Computed values

We ran r²SCAN+rVV10 on the reaction Mo(PhEt)2 → Mo(PhEt)* + PhEt (with further changes of bonds; Mo(PhEt)2 = bis(ethylbenzene)molybdenum) on dried non-crystalline SiO2 featuring exposed, strained Si sites and free OH groups at an areal density of 1.4 nm⁻² (supercell area of 1.45 nm²) (remark: not checked against measurements; one patch of a glass that a learned potential made; the slab has a lower form) and found that its ΔE, separated reactants → separated products, annealed surface is -0.18 eV.

When the reaction HfCp(NMe2)3 → C11H22HfN3* + H* (by C-H scission; HfCp(NMe2)3 = (cyclopentadienyl)tris(dimethylamido)hafnium) at a full inhibitor layer of 1-octanethiol (bound by OctSH → C8H17S* + ½ H2; 5.7 per nm²), less one molecule per cell, on clean Ru(0001) (supercell area of 1.57 nm²) is calculated with rev-vdW-DF2//r²SCAN+rVV10 (remark: not checked against measurements; from a constrained structure, not a true saddle; the inhibitors move aside, over an unknown barrier; the reference layer relaxed to a lower form), the energy of the transition state with respect to the separated reactants is 3.68 eV, the transition-state energy relative to the adsorbed state is 4.21 eV and the ΔE_TS, inhibited minus uninhibited surface, each at its best site is 6.01 eV.

We ran r²SCAN+rVV10 on the reaction O-H* + MoO2Cl2 → O-MoO2Cl* + HCl at a full inhibitor layer of (dimethylamino)dimethyl(octyl)silane (bound by SiMe2(nOct)(NMe2) + H* → SiC10H23* + C2H7N; 2.7 per nm²), less one molecule per cell, on amorphous Al2O3 with 7.2 OH per nm² (1.11 nm² cell) (remark: one patch of a glass that a learned potential made; the slab has a lower form) and found that its d(H–Cl) of the reacting pair at the TS is 1.86 Å, its d(Mo–O) of the reacting pair at the TS is 2.14 Å, its d(O–H) of the reacting pair at the TS is 1.02 Å and its d(Mo–Cl) of the reacting pair at the TS is 3.12 Å.

We ran transition-state theory on r²SCAN+rVV10 on the reaction Mn(EtCp)2 → C14H17Mn* + H* (by C-H scission, on the surface's metal atoms; Mn(EtCp)2 = bis(ethylcyclopentadienyl)manganese) on clean TiN(100) surface (supercell area 1.16 nm², p_gas = 10 Pa) (remark: this method missed its lab check on sticking probabilities; crowded by its periodic images; the adsorbed molecule has a nearly broken bond; with estimated vibrations) and found that its Arrhenius E_a of the reaction from the adsorbed state at 250 °C is 0.50 eV, its log10 A (s⁻¹), reaction from the adsorbed state, 250 °C is 12.3 and its log10(k/s⁻¹) from the adsorbed state at 250 °C is 7.5.

We ran rev-vdW-DF2//r²SCAN+rVV10 on the reaction RuCp2 → Ru(C5H5)* + C5H5* (RuCp2 = bis(cyclopentadienyl)ruthenium) on clean Co(0001) (supercell area of 0.84 nm²) (remark: r2SCAN+rVV10 missed its lab check on barriers; a higher saddle may lie on the way; crowded by its periodic images; the adsorbed molecule has a nearly broken bond) and found that its transition-state energy relative to the adsorbed state is 0.79 eV.

We ran transition-state theory on r²SCAN+rVV10 on the reaction O-H* + MoOCl4 → O-MoOCl3* + HCl on aminated monoclinic HfO2(001) surface with 3.8 NH2 and 3.8 OH groups per nm² (all in bridging sites) (supercell area 1.06 nm², p_gas = 10 Pa) (remark: this method missed its lab check on sticking probabilities; a higher saddle may lie on the way; an unconfirmed saddle; from a constrained structure, not a true saddle; the slab has a lower form; with estimated vibrations) and found that its Arrhenius E_a of the reaction from the adsorbed state at 250 °C is 0.20 eV, its log10 A (s⁻¹), reaction from the adsorbed state, 250 °C is 12.9, its log10(k/s⁻¹) from the adsorbed state at 250 °C is 10.9 and its log10 of the reactive sticking probability at 250 °C is 0.0.

When H2 adsorbed on wurtzite CoO(0001) with 5.7 bridging OH per nm² (a model of cobalt's native oxide), carrying the product of O-H* + RuCpEt(CO)2 → O-RuEt(CO)2* + CpH (1.40 nm² cell, gas at 10 Pa) is calculated with transition-state theory on rev-vdW-DF2//r²SCAN+rVV10 (remark: not checked against measurements; this method nearly closes the oxide's gap), the log10 of the equilibrium site occupancy (fraction of sites) by the intact molecule at 250 °C, neglecting reactions is -8.2.

We ran optB88-vdW//r²SCAN+rVV10 on the reaction RuO4 → RuO3* + O* at a full inhibitor layer of isopropanol (bound by iPrOH → C3H7O* + ½ H2; 3.4 per nm²) on clean Cu(111) (supercell area of 1.48 nm²) (remark: not checked against measurements; the inhibitors move aside, over an unknown barrier) and found that its energy of the transition state with respect to the separated reactants is -1.91 eV, its transition-state energy relative to the adsorbed state is 0.88 eV, its ΔE_TS, inhibited minus uninhibited surface, each at its best site is -0.01 eV and its reaction energy with the products still adsorbed, referenced to the separated reactants is -2.53 eV.

When the reaction Ru(C6H6)(chd) → Ru(C6H6)* + chd (Ru(C6H6)(chd) = (benzene)(1,3-cyclohexadiene)ruthenium) on hydroxylated (-111) surface of monoclinic ZrO2, with 4.5 bridging OH groups per nm² (supercell area 1.33 nm², p_gas = 10 Pa) is calculated with transition-state theory on rev-vdW-DF2//r²SCAN+rVV10 (remark: this method missed its lab check on sticking probabilities; a lower path may exist), the Arrhenius E_a of the reaction from the adsorbed state at 250 °C is 2.15 eV, the log10(k/s⁻¹) from the adsorbed state at 250 °C is -7.9, the base-10 logarithm of the reverse rate coefficient in s⁻¹ at 250 °C is 5.3 and the log10 of the reactive sticking probability at 250 °C is -19.6.

When the reaction MoCl5 → MoCl4* + Cl* at a full inhibitor layer of (dimethylamino)dimethyl(3,3,3-trifluoropropyl)silane (bound by SiMe2(C2H4CF3)(NMe2) → SiC7H15NF3* + ½ H2; 2.0 per nm²) on clean Mo(110) (supercell area 1.54 nm², p_gas = 10 Pa) is calculated with transition-state theory on optB88-vdW//r²SCAN+rVV10 (remark: not checked against measurements; from a constrained structure, not a true saddle; the adsorbed precursor is ionized, so this holds only at about one per cell; the top may be a constrained point on the way into the layer; with estimated vibrations), the log10(k/s⁻¹) from the adsorbed state at 400 °C is 4.4.

When H2 adsorbed on AlN(0001), with NH2 on three in four of the top Al atoms and NH3 on the rest, carrying the product of N-H* + Ru(acac)2(CO)2 → N-Ru(acac)(CO)2* + Hacac (supercell area 1.00 nm², p_gas = 10 Pa) is calculated with transition-state theory on optB88-vdW//r²SCAN+rVV10 (remark: not checked against measurements; the polar slab has an unscreened field; the precursor's own reaction is doubtful), the log10 of the equilibrium site occupancy (fraction of sites) by the intact molecule at 250 °C, neglecting reactions is -7.7.

We ran RPBE//r²SCAN+rVV10 on the reaction Ru(EtCp)(NC4H4) → C11H12NRu* + H* (by C-H scission; Ru(EtCp)(NC4H4) = (ethylcyclopentadienyl)(pyrrolyl)ruthenium) on clean Pt(111) (supercell area of 1.07 nm²) (remark: not checked against measurements; its electronic state is in doubt) and found that its adsorbed-product state energy with respect to the isolated reactants (with annealing of the surface) is 0.19 eV.

When the reaction [C4H9S]* + W(CO)6 → [C4H9S]W(CO)5* + CO at a full inhibitor layer of butanethiol (bound by BuSH → C4H9S* + ½ H2; 6.1 per nm²), less one molecule per cell, on bare W(110) (1.48 nm² cell) is calculated with rev-vdW-DF2//r²SCAN+rVV10 (remark: not checked against measurements; the reference layer relaxed to a lower form; the top may be a constrained point on the way into the layer), the energy of the transition state with respect to the separated reactants is 1.77 eV.

When H2 adsorbed on β-Si3N4(0001) with 6.0 OH and 6.0 NH per nm², carrying the product of O-H* + Ru(cymene)(chd) → O-Ru(cymene)(chd·H)* (supercell area 1.50 nm², p_gas = 10 Pa) is calculated with transition-state theory on ωB97M-V//r²SCAN+rVV10 (remark: not checked against measurements; the slab has a lower form), the log10 of the equilibrium site occupancy (fraction of sites) by the intact molecule at 250 °C, neglecting reactions is -7.8.

We ran r²SCAN+rVV10 on the reaction C5H13O3Si* + H* → C5H14O3Si at a full inhibitor layer of trimethoxy(propyl)silane (bound by Si(nPr)(OMe)3 + H* → SiC5H13O2* + CH4O; 2.0 per nm²) on a-WO3 with 4.1 OH/nm² (W native oxide model) (supercell area of 1.46 nm²) (remark: this method missed its lab check on layers' densities and losses; one patch of a glass that a learned potential made; other bonds change too; the reference surface relaxed to a lower form) and found that its reaction energy to the separated products is 2.54 eV and its by-product desorption energy is 1.86 eV.

When H2 adsorbed on amorphous TiO2 with 4.1 OH per nm², carrying the product of Ru(acac)2(CO)2 → Ru(acac)2(CO)* + CO (supercell area of 1.46 nm²) is calculated with transition-state theory on HSE06-D3(BJ)//r²SCAN+rVV10 (remark: not checked against measurements; one patch of a glass that a learned potential made), the log10 k_des (k_des in s⁻¹) for desorption of the intact molecule at 450 °C is 13.2.

We ran rev-vdW-DF2//r²SCAN+rVV10 on the reaction MoO2Br* + H2 → (MoO2Br·H2)* (with its H-H bond parted) on MoO2Br2-reacted amorphous MoO3 (4.1 OH/nm², molybdenum native-oxide model), i.e. after O-H* + MoO2Br2 → O-MoO2Br* + HBr (supercell area of 1.46 nm²) (remark: not checked against measurements; a structure isn't fully relaxed; one patch of a glass that a learned potential made; the path was followed in a higher electronic state; the precursor's own reaction is doubtful) and found that its transition-state energy relative to the adsorbed state is 1.68 eV and its energy of the transition state with respect to the separated reactants is 1.62 eV.

We ran transition-state theory on r²SCAN+rVV10 on the reaction HfCl4 → HfCl3* + Cl* at a full inhibitor layer of butylphosphonic acid (bound by BuPO3H2 → PC4H10O3* + ½ H2; 5.2 per nm²) on bare c-TaN(100) (distorted) (supercell area 1.54 nm², p_gas = 10 Pa) (remark: not checked against measurements; a structure isn't fully relaxed; from a constrained structure, not a true saddle; its electronic state is in doubt; the ideal slab's distortion is peculiar to this cell; with estimated vibrations) and found that its log10 A (s⁻¹), reaction from the adsorbed state, 250 °C is 11.6 and its log10(k/s⁻¹) from the adsorbed state at 250 °C is -51.9.

We ran ωB97M-V//r²SCAN+rVV10 on SiHCl3 adsorbed on H-passivated Ge(100)-2×1 with each dimer atom bonded to one H (supercell area of 1.28 nm²) (remark: not checked against measurements) and found that its molecular adsorption energy, E(surface + molecule) − E(surface) − E(molecule) is -0.42 eV.

We ran transition-state theory on rev-vdW-DF2//r²SCAN+rVV10 on bis(ethylcyclopentadienyl)ruthenium adsorbed on bare tetragonal W2N(001), of the β-Mo2N type (1.46 nm² cell, gas at 10 Pa) (remark: not checked against measurements; crowded by its periodic images; its electronic state is in doubt; the adsorbed molecule has a nearly broken bond; the slab has a lower form) and found that its log10 of the equilibrium site occupancy (fraction of sites) by the intact molecule at 250 °C, neglecting reactions is 0.0.

When the reaction C4H9S* → C4H9* + S* at a full inhibitor layer of butanethiol (bound by BuSH → C4H9S* + ½ H2; 5.7 per nm²) on clean Ir(111) (supercell area of 1.59 nm²) is calculated with transition-state theory on r²SCAN+rVV10 (remark: this method missed its lab check on layers' densities and losses; the loss may only thin the layer; the product can fall back, so it assumes a further step that takes 1 s; the products may lie far above their lowest places; with estimated vibrations), the log10 of the net rate per site in s⁻¹ at 150 °C, for this reaction in the absence of competing ones is -0.8, the log10 of the net rate per site in s⁻¹ at 250 °C, for this reaction in the absence of competing ones is -0.7, the log10 of the net rate per site in s⁻¹ at 350 °C, for this reaction in the absence of competing ones is -0.6 and the log10 of the net rate per site in s⁻¹ at 450 °C, for this reaction in the absence of competing ones is -0.6.

We ran transition-state theory on r²SCAN+rVV10 on the reaction O-H* + Hf(NMe2)4 → O-Hf(NMe2)3* + HNMe2 (Hf(NMe2)4 = tetrakis(dimethylamido)hafnium) at a full inhibitor layer of acetylacetone (enol) (bound by Hacac + OH* → C5H7O2* + H2O; 2.5 per nm²) on disordered RuO2 layer on Ru(0001), with 3.8 OH per nm² (a model of ruthenium's native oxide) (1.57 nm² cell, gas at 10 Pa) (remark: not checked against measurements; an upper limit; assumes that the by-product leaves freely; its electronic state is in doubt; one patch of a glass that a learned potential made; the final products' energy is unknown; with estimated vibrations) and found that its log10 of the net rate per site in s⁻¹ at 150 °C, for this reaction in the absence of competing ones is 4.1, its log10 of the net rate per site in s⁻¹ at 250 °C, for this reaction in the absence of competing ones is 4.1 and its log10 of the net rate per site in s⁻¹ at 350 °C, for this reaction in the absence of competing ones is 3.5.